cubic perovskite barium titanium oxide by PBEsol -> ⟨ε<sub>∞</sub>⟩ 6.793, long-wavelength index of refraction (isotropic average) 2.606, optical anisotropy Δn (n<sub>e</sub> − n<sub>o</sub>) 0.000 [experimental value: refractive index 2.4 (cubic perovskite, single crystal, paraelectric phase); BaTiO3 (P4mm): electronic permittivity 5.76 (approximate, square of visible refractive index 2.4); BaTiO3 (tetragonal, P4mm): size of the birefringence 0.055 (single crystal, at 589 nm, 298 K, optically negative, nc < na)]